Relaxed structures from a DFT study of interstitial Pd in MgZn7Se8 (F-43m)

They can include metastable forms and reference structures, such as a clean host or a free molecule. Learned potentials proposed many of the starting structures, and made any amorphous part.

A periodic cell (Mg4PdSe32Zn28), relaxed in HSE06 with forces of up to 0.16 eV/Å left:
65
Lattice="0 11.4043 0 -11.4043 0 0 0 0 11.4043" pbc="T T T"
Mg -5.723 5.729 0.003
Mg -0.073 0.081 0.071
Se -4.418 1.384 1.384
Se -7.16 4.263 1.449
Se -1.385 4.401 1.385
Se -9.967 7.132 1.412
Se -7.133 9.97 1.411
Se -9.91 1.467 1.463
Se -4.258 7.164 1.453
Se -1.461 9.911 1.458
Pd -2.123 2.093 2.117
Zn -8.532 -0.001 2.843
Zn -5.725 2.849 2.843
Zn -8.548 5.715 2.838
Zn -2.845 5.718 2.838
Zn -11.403 8.53 2.846
Zn -5.723 8.543 2.839
Zn -11.286 2.886 2.917
Zn -2.912 11.261 2.895
Se -4.25 4.254 4.246
Se -9.944 9.95 4.248
Se -7.164 1.46 4.253
Se -9.917 4.299 4.294
Se -7.117 7.117 4.274
Se -1.458 7.164 4.253
Se -4.303 9.911 4.299
Se -1.387 1.383 4.411
Mg -5.721 0.022 5.718
Zn -8.546 2.843 5.716
Zn -2.841 2.851 5.719
Zn -5.675 5.672 5.669
Mg -0.007 5.731 5.718
Zn -8.535 8.539 5.703
Zn -2.842 8.542 5.719
Zn -11.323 11.327 5.724
Se -9.964 1.419 7.128
Se -7.118 4.282 7.113
Se -4.279 7.117 7.112
Se -1.412 9.969 7.127
Se -4.255 1.463 7.158
Se -1.451 4.265 7.157
Se -9.945 7.176 7.168
Se -7.168 9.956 7.162
Zn -2.847 0 8.525
Zn -11.402 2.848 8.529
Zn -5.72 2.843 8.542
Zn -8.541 5.707 8.537
Zn -2.843 5.715 8.544
Zn -5.709 8.539 8.53
Zn -11.396 8.577 8.576
Zn -8.577 11.392 8.574
Se -1.466 1.467 9.905
Se -9.947 4.257 9.944
Se -4.298 4.297 9.913
Se -7.173 7.176 9.942
Se -4.252 9.95 9.937
Se -7.133 1.42 9.962
Se -1.416 7.134 9.963
Se -10.001 10.002 9.998
Zn -2.91 2.895 11.281
Zn -11.335 5.721 11.331
Zn -5.729 11.326 11.319
Zn -8.533 2.849 11.401
Zn -2.849 8.531 11.398
Zn -8.58 8.576 11.394

A periodic cell (Mg4PdSe32Zn28, charge +4), relaxed in HSE06:
65
Lattice="0 11.4043 0 -11.4043 0 0 0 0 11.4043" pbc="T T T"
Se -4.237 1.451 1.327
Se -9.909 1.46 1.446
Se -7.164 4.303 1.401
Se -1.395 4.292 1.414
Se -9.957 7.133 1.417
Se -4.226 7.181 1.447
Se -1.384 9.924 1.401
Se -7.142 9.948 1.463
Zn -8.561 0 2.846
Zn -11.295 2.922 2.782
Zn -5.947 2.873 2.837
Zn -2.765 5.794 2.783
Zn -5.686 8.53 2.846
Zn -2.814 11.143 2.834
Zn -8.562 5.723 2.852
Zn -11.366 8.527 2.853
Pd -3.395 2.289 3.412
Se -9.909 4.26 4.245
Se -1.428 7.182 4.246
Se -7.185 1.44 4.267
Se -1.308 1.454 4.253
Se -4.234 4.376 4.253
Se -7.114 7.123 4.264
Se -4.248 9.908 4.267
Se -9.968 9.978 4.264
Mg -5.669 0.02 5.685
Zn -8.561 2.86 5.705
Mg -11.352 5.739 5.675
Zn -2.828 8.53 5.705
Zn -8.531 8.561 5.733
Zn -5.84 5.784 5.861
Zn -11.31 11.253 5.859
Zn -2.819 2.873 5.966
Se -9.967 1.442 7.133
Se -4.245 7.125 7.134
Se -7.121 9.969 7.14
Se -4.248 1.438 7.202
Se -7.142 4.243 7.163
Se -1.384 4.303 7.184
Se -9.916 7.174 7.161
Se -1.443 9.948 7.163
Zn -5.716 8.56 8.549
Zn -8.531 11.374 8.547
Zn -11.366 2.852 8.582
Zn -5.686 2.858 8.58
Zn -8.552 5.718 8.569
Zn -2.834 5.725 8.583
Zn -11.371 8.54 8.569
Zn -2.828 11.403 8.58
Se -1.428 1.46 9.928
Se -4.226 4.259 9.928
Se -7.143 7.174 9.937
Se -9.917 9.95 9.936
Se -7.115 1.44 9.985
Se -9.958 4.29 9.977
Se -1.396 7.133 9.977
Se -4.247 9.976 9.986
Zn -2.766 2.921 11.313
Zn -5.84 11.251 11.327
Mg -11.352 0.03 11.371
Zn -8.563 2.852 11.384
Zn -11.374 5.716 11.393
Mg -5.655 5.739 11.369
Zn -8.552 8.54 11.391
Zn -2.835 8.526 11.383

A periodic cell (Mg4PdSe32Zn28, charge +2, net moment 2 μB), relaxed in DD-RSH-CAM:
65
Lattice="0 11.4043 0 -11.4043 0 0 0 0 11.4043" pbc="T T T"
Zn -8.58 2.823 -0.001
Mg -5.686 5.716 0.006
Se -4.189 1.347 1.337
Se -10.056 7.214 1.338
Se -9.962 1.441 1.441
Se -1.425 4.279 1.44
Se -4.243 7.16 1.433
Se -7.124 9.978 1.441
Se -1.446 9.957 1.442
Se -7.152 4.252 1.519
Zn -5.539 2.702 2.703
Zn -8.701 5.866 2.704
Zn -0.006 2.82 2.822
Zn -2.859 5.729 2.823
Zn -5.674 8.545 2.823
Zn -8.584 11.397 2.822
Zn -0.034 8.581 2.867
Zn -2.822 11.37 2.867
Se -7.154 1.523 4.242
Se -9.88 4.249 4.242
Se -1.451 7.134 4.248
Se -4.268 9.952 4.248
Se -1.427 1.443 4.275
Pd -7.131 4.271 4.269
Se -4.338 4.275 4.275
Se -7.127 7.066 4.275
Se -9.962 9.976 4.275
Mg -5.686 0.013 5.706
Zn -2.852 2.821 5.735
Mg -11.39 5.716 5.707
Zn -8.582 8.552 5.735
Zn -2.823 8.579 5.678
Zn -0.033 11.371 5.683
Zn -8.7 2.703 5.865
Zn -5.559 5.844 5.851
Se -7.126 4.277 7.064
Se -1.448 4.258 7.129
Se -7.145 9.956 7.128
Se -1.427 9.976 7.127
Se -10.063 1.34 7.212
Se -4.246 1.436 7.157
Se -9.967 7.157 7.157
Se -4.195 7.208 7.199
Zn -5.672 2.82 8.551
Zn -0.035 2.872 8.58
Zn -8.584 5.73 8.552
Zn -2.822 5.684 8.577
Zn -5.72 8.58 8.577
Zn -0.012 8.559 8.56
Zn -8.53 11.369 8.58
Zn -2.845 11.39 8.56
Se -1.453 1.448 9.948
Se -4.268 4.255 9.948
Se -7.148 7.134 9.948
Se -9.953 9.95 9.948
Se -7.127 1.444 9.977
Se -9.961 4.276 9.977
Se -1.426 7.13 9.975
Se -4.275 9.977 9.975
Zn -2.821 2.874 11.369
Zn -0.031 5.684 11.373
Zn -8.529 8.581 11.37
Zn -2.84 8.563 11.392
Zn -5.719 11.373 11.373
Mg -0.005 11.397 11.386

A periodic cell (Mg4PdSe32Zn28, charge +1, net moment 1 μB), relaxed in DD-RSH-CAM:
65
Lattice="0 11.4043 0 -11.4043 0 0 0 0 11.4043" pbc="T T T"
Zn -8.559 2.847 0.042
Mg -5.707 5.694 0.048
Se -4.218 1.372 1.365
Se -1.426 4.278 1.399
Se -10.031 7.185 1.365
Se -4.245 7.162 1.444
Se -7.126 9.977 1.388
Se -1.446 9.957 1.437
Se -9.961 1.441 1.451
Se -7.153 4.25 1.568
Zn -5.569 2.69 2.816
Zn -0.026 2.835 2.82
Zn -2.833 5.717 2.82
Zn -8.685 5.861 2.816
Zn -5.68 8.589 2.815
Zn -8.576 11.359 2.815
Zn -0.027 8.572 2.857
Zn -2.823 11.384 2.856
Se -7.159 1.376 4.249
Se -9.981 4.245 4.249
Se -1.448 7.145 4.246
Se -4.242 9.957 4.245
Se -1.427 1.433 4.273
Pd -7.132 4.269 4.285
Se -4.247 4.28 4.271
Se -7.122 7.2 4.271
Se -9.987 9.976 4.273
Zn -8.69 2.686 5.748
Zn -2.831 2.843 5.726
Mg -0.013 5.713 5.719
Zn -5.573 5.856 5.743
Zn -8.566 8.589 5.73
Zn -2.826 8.572 5.684
Mg -5.683 11.372 5.725
Zn -0.029 11.38 5.687
Se -7.127 4.276 7.017
Se -4.243 1.444 7.144
Se -9.958 7.162 7.143
Se -1.426 9.977 7.129
Se -10.042 1.361 7.188
Se -1.447 4.256 7.169
Se -4.216 7.187 7.177
Se -7.148 9.956 7.18
Zn -5.696 2.845 8.509
Zn -8.56 5.705 8.509
Zn -0.01 2.867 8.587
Zn -2.845 5.687 8.584
Zn -5.715 8.555 8.588
Zn -0.005 8.553 8.553
Zn -8.537 11.396 8.591
Zn -2.85 11.399 8.553
Se -1.454 1.45 9.95
Se -4.294 4.257 9.948
Se -7.147 7.104 9.948
Se -7.127 1.471 9.976
Se -9.937 4.276 9.976
Se -1.424 7.129 9.974
Se -9.956 9.949 9.95
Se -4.273 9.979 9.974
Mg -0.001 -0.001 11.391
Zn -2.849 2.87 11.365
Zn -0.005 5.687 11.368
Zn -8.534 8.551 11.361
Zn -2.847 8.556 11.396
Zn -5.715 11.4 11.363

A periodic cell (Mg4PdSe32Zn28), relaxed in DD-RSH-CAM:
65
Lattice="0 11.4043 0 -11.4043 0 0 0 0 11.4043" pbc="T T T"
Mg -5.727 5.736 0.003
Mg -0.07 0.077 0.066
Se -4.42 1.37 1.373
Se -7.156 4.268 1.445
Se -1.374 4.406 1.373
Se -9.964 7.132 1.413
Se -4.261 7.162 1.449
Se -7.131 9.963 1.411
Se -9.915 1.468 1.464
Se -1.462 9.916 1.457
Pd -2.13 2.108 2.123
Zn -5.72 2.845 2.838
Zn -8.547 5.716 2.84
Zn -2.841 5.715 2.835
Zn -11.401 8.531 2.844
Zn -5.723 8.541 2.843
Zn -8.531 11.4 2.842
Zn -11.294 2.893 2.918
Zn -2.913 11.274 2.899
Se -4.251 4.255 4.248
Se -9.94 9.944 4.249
Se -7.162 1.457 4.256
Se -9.922 4.303 4.299
Se -7.117 7.114 4.277
Se -1.455 7.161 4.256
Se -4.308 9.917 4.304
Se -1.379 1.369 4.415
Mg -5.726 0.022 5.722
Zn -8.546 2.847 5.718
Zn -2.838 2.846 5.716
Zn -5.676 5.674 5.671
Mg -0.007 5.737 5.723
Zn -8.533 8.537 5.705
Zn -2.846 8.541 5.719
Zn -11.318 11.319 5.731
Se -9.962 1.419 7.129
Se -7.116 4.284 7.113
Se -4.282 7.115 7.113
Se -1.415 9.963 7.127
Se -4.258 1.458 7.157
Se -1.448 4.268 7.153
Se -9.95 7.175 7.168
Se -7.166 9.959 7.162
Zn -11.401 2.849 8.528
Zn -5.721 2.846 8.542
Zn -8.539 5.708 8.535
Zn -2.846 5.717 8.542
Zn -5.71 8.537 8.529
Zn -2.846 11.4 8.526
Zn -11.396 8.577 8.577
Zn -8.578 11.392 8.574
Se -1.466 1.467 9.91
Se -9.944 4.257 9.94
Se -4.303 4.303 9.918
Se -7.172 7.175 9.946
Se -4.253 9.944 9.935
Se -7.134 1.42 9.958
Se -1.417 7.132 9.96
Se -10.006 10.005 10.002
Zn -2.913 2.899 11.289
Zn -11.327 5.73 11.323
Zn -5.736 11.32 11.313
Zn -8.531 2.849 11.399
Zn -2.848 8.531 11.395
Zn -8.58 8.576 11.393

A periodic cell (Mg4PdSe32Zn28, charge +4), relaxed in DD-RSH-CAM:
65
Lattice="0 11.4043 0 -11.4043 0 0 0 0 11.4043" pbc="T T T"
Se -4.238 1.45 1.336
Se -9.916 1.452 1.441
Se -7.155 4.314 1.389
Se -1.398 4.288 1.416
Se -9.958 7.132 1.416
Se -4.235 7.175 1.441
Se -1.372 9.933 1.389
Se -7.146 9.945 1.469
Zn -8.561 0.001 2.847
Zn -11.289 2.925 2.78
Zn -5.956 2.875 2.838
Zn -8.564 5.721 2.849
Zn -2.762 5.8 2.78
Zn -5.685 8.53 2.848
Zn -2.812 11.136 2.836
Zn -11.369 8.525 2.85
Pd -3.376 2.307 3.389
Se -7.176 1.432 4.275
Se -1.32 1.458 4.253
Se -9.915 4.266 4.254
Se -4.23 4.363 4.252
Se -7.11 7.117 4.263
Se -1.422 7.176 4.255
Se -4.256 9.918 4.275
Se -9.975 9.981 4.263
Mg -5.673 0.016 5.689
Zn -8.561 2.858 5.704
Mg -11.348 5.744 5.674
Zn -2.83 8.53 5.704
Zn -8.53 8.562 5.73
Zn -5.84 5.777 5.865
Zn -11.317 11.252 5.862
Zn -2.82 2.871 5.975
Se -9.971 1.445 7.133
Se -4.242 7.12 7.133
Se -7.115 9.975 7.133
Se -4.257 1.429 7.195
Se -7.145 4.237 7.166
Se -1.372 4.315 7.175
Se -9.92 7.17 7.153
Se -1.449 9.945 7.166
Zn -5.714 8.561 8.547
Zn -8.531 11.376 8.545
Zn -2.831 0 8.58
Zn -11.369 2.854 8.584
Zn -5.686 2.855 8.58
Zn -8.552 5.719 8.569
Zn -2.832 5.723 8.585
Zn -11.37 8.54 8.569
Se -1.422 1.451 9.935
Se -4.235 4.265 9.935
Se -7.135 7.17 9.941
Se -9.921 9.958 9.941
Se -7.114 1.441 9.99
Se -9.959 4.292 9.979
Se -1.393 7.132 9.978
Se -4.245 9.977 9.991
Zn -2.764 2.923 11.307
Zn -5.842 11.249 11.333
Mg -11.348 0.031 11.366
Zn -8.565 2.853 11.386
Zn -11.375 5.715 11.394
Mg -5.654 5.744 11.364
Zn -8.553 8.54 11.389
Zn -2.834 8.524 11.385

A periodic cell (Mg4PdSe32Zn28), relaxed in HSE06 with forces of up to 0.10 eV/Å left:
65
Lattice="0 11.4043 0 -11.4043 0 0 0 0 11.4043" pbc="T T T"
Zn -8.556 2.861 0.021
Zn -2.858 2.861 0.019
Mg -5.674 5.699 0.028
Zn -0.081 5.787 0.031
Zn -8.559 8.565 0.018
Zn -2.868 8.572 0.009
Mg -11.393 11.384 0.029
Se -4.283 1.425 1.412
Se -1.44 4.292 1.427
Se -9.987 7.152 1.426
Se -7.121 9.99 1.415
Se -9.943 1.454 1.47
Se -7.146 4.249 1.469
Se -4.226 7.168 1.481
Se -1.46 9.934 1.478
Zn -5.681 2.858 2.839
Zn -0.01 2.858 2.826
Zn -8.558 5.716 2.825
Zn -5.696 8.575 2.837
Zn -8.559 11.387 2.839
Zn -2.872 11.4 2.836
Zn -2.825 5.714 2.874
Zn -0.012 8.53 2.876
Se -7.114 1.415 4.21
Se -1.462 1.452 4.239
Se -9.933 4.237 4.192
Se -7.146 7.168 4.241
Se -4.227 9.931 4.244
Se -4.271 4.291 4.253
Se -1.411 7.114 4.296
Se -9.985 9.978 4.254
Zn -8.502 2.805 5.575
Zn -5.66 5.796 5.615
Zn -0.089 11.369 5.613
Zn -2.879 2.859 5.695
Zn -2.828 8.534 5.693
Zn -8.557 8.582 5.695
Mg -5.675 11.385 5.717
Mg -11.328 5.635 5.775
Se -10.037 1.27 7.087
Se -6.969 4.339 7.076
Se -4.267 7.152 7.12
Se -1.441 9.978 7.118
Se -4.231 1.451 7.169
Se -1.504 4.237 7.172
Se -9.933 7.213 7.176
Se -7.147 9.941 7.165
Pd -9.281 3.584 7.807
Zn -0.12 2.793 8.595
Zn -5.683 2.862 8.55
Zn -2.877 5.711 8.553
Zn -8.505 5.821 8.605
Zn -5.682 8.565 8.55
Zn -0.009 8.581 8.553
Zn -8.56 11.385 8.554
Zn -2.86 11.383 8.551
Se -7.142 1.448 9.961
Se -1.491 1.414 9.994
Se -4.234 4.245 9.961
Se -7.115 7.195 9.992
Se -1.46 7.168 9.959
Se -9.945 9.938 9.96
Se -4.287 9.993 9.987
Se -10.03 4.318 10.126
Zn -5.726 0.025 11.384

A periodic cell (Mg4PdSe32Zn28), relaxed in DD-RSH-CAM:
65
Lattice="0 11.4043 0 -11.4043 0 0 0 0 11.4043" pbc="T T T"
Zn -8.562 2.865 0.017
Zn -2.858 2.861 0.016
Mg -5.671 5.697 0.029
Zn -0.08 5.786 0.028
Zn -8.56 8.564 0.015
Zn -2.869 8.574 0.007
Mg -11.389 11.382 0.03
Se -4.286 1.425 1.409
Se -1.438 4.291 1.427
Se -9.986 7.148 1.427
Se -7.122 9.993 1.412
Se -9.951 1.447 1.46
Se -7.139 4.257 1.457
Se -4.234 7.16 1.473
Se -1.451 9.943 1.469
Zn -5.684 2.859 2.841
Zn -0.005 2.86 2.829
Zn -8.559 5.71 2.829
Zn -5.698 8.576 2.837
Zn -8.559 11.39 2.841
Zn -2.872 11.402 2.836
Zn -2.824 5.714 2.875
Zn -0.012 8.529 2.876
Se -7.1 1.401 4.219
Se -1.462 1.454 4.239
Se -9.941 4.242 4.212
Se -7.149 7.169 4.241
Se -4.269 4.291 4.259
Se -1.401 7.103 4.308
Se -4.234 9.939 4.253
Se -9.987 9.978 4.258
Zn -8.499 2.801 5.582
Zn -5.666 5.793 5.617
Zn -0.086 11.374 5.617
Zn -2.876 2.86 5.7
Zn -2.827 8.532 5.693
Zn -8.559 8.581 5.7
Mg -5.672 11.383 5.717
Mg -11.329 5.636 5.773
Se -10.036 1.287 7.083
Se -6.985 4.337 7.074
Se -4.267 7.147 7.118
Se -1.438 9.977 7.117
Se -4.244 1.443 7.16
Se -1.486 4.246 7.163
Se -9.941 7.196 7.168
Se -7.138 9.953 7.157
Pd -9.272 3.574 7.823
Zn -5.687 2.867 8.544
Zn -5.684 8.564 8.549
Zn -8.565 11.389 8.547
Zn -2.859 11.387 8.55
Zn -0.118 2.792 8.6
Zn -2.875 5.706 8.551
Zn -8.501 5.818 8.608
Zn -0.004 8.579 8.551
Se -1.482 1.399 10.008
Se -7.152 1.457 9.95
Se -4.245 4.252 9.967
Se -7.102 7.186 10.006
Se -1.46 7.168 9.955
Se -9.953 9.949 9.965
Se -4.289 9.997 9.986
Se -10.033 4.32 10.113
Zn -5.733 0.032 11.377

A periodic cell (Mg4PdSe32Zn28, charge +1, net moment 1 μB), relaxed in r2SCAN:
65
Lattice="0 11.4043 0 -11.4043 0 0 0 0 11.4043" pbc="T T T"
Zn -8.557 2.881 0.015
Zn -11.402 5.667 0.013
Se -4.277 1.342 1.426
Se -1.458 4.274 1.425
Se -9.978 7.1 1.423
Se -7.191 9.977 1.436
Pd -4.278 9.986 1.43
Se -9.948 1.488 1.455
Se -7.119 4.242 1.45
Se -4.231 7.25 1.463
Se -1.399 9.944 1.455
Zn -11.396 2.882 2.84
Zn -8.552 5.666 2.833
Zn -8.596 0.031 2.868
Zn -5.723 2.819 2.871
Zn -2.835 5.725 2.87
Zn -11.374 8.516 2.871
Zn -2.737 0.018 2.997
Zn -5.82 8.53 2.987
Se -9.938 4.24 4.243
Se -4.273 4.272 4.241
Se -7.177 1.451 4.251
Se -1.377 1.472 4.319
Se -7.175 7.084 4.323
Se -1.451 7.158 4.253
Se -4.246 9.934 4.338
Se -9.981 9.975 4.275
Mg -5.722 0.03 5.739
Zn -8.561 2.849 5.714
Zn -2.86 2.882 5.713
Mg -11.398 5.688 5.705
Zn -5.691 5.665 5.707
Zn -8.586 8.555 5.728
Zn -11.38 11.393 5.725
Zn -2.826 8.513 5.752
Se -9.976 1.426 7.13
Se -7.13 4.273 7.125
Se -4.277 7.094 7.129
Se -1.413 9.977 7.126
Se -4.245 1.495 7.159
Se -1.457 4.244 7.167
Se -9.945 7.144 7.163
Se -7.17 9.937 7.156
Zn -2.833 0.034 8.504
Zn -11.398 2.85 8.55
Zn -8.564 5.682 8.55
Zn -5.725 8.517 8.517
Zn -11.379 8.555 8.529
Zn -8.577 11.381 8.536
Zn -5.691 2.884 8.553
Zn -2.869 5.666 8.559
Se -7.173 1.466 9.93
Se -1.454 1.453 9.929
Se -1.38 7.088 9.933
Se -7.174 7.153 9.929
Se -9.947 9.933 9.945
Se -4.266 9.981 9.884
Se -4.246 4.239 9.986
Se -9.981 4.271 9.978
Zn -5.822 0.012 11.272
Zn -2.738 8.534 11.269
Mg -11.377 0.027 11.384
Zn -2.836 2.815 11.39
Mg -5.7 5.747 11.403
Zn -8.581 8.515 11.386
